Computed values

When Si nitride Si-N scission by HF (Si(NH2)2(OH)-NHSiH3 cluster, aqueous phase) (6 extra explicit H2O, [etchant] = 1 M, associative pathway) is calculated with ωB97M-V/SMD//B3LYP-D4 (remark: this method missed its lab check; in ωB97M-V/SMD it lies below a neighboring minimum, so is no barrier from that side), the ΔG_rel(TS6) vs. separated reactants, H transfer, 25 °C is -37.4 kJ/mol.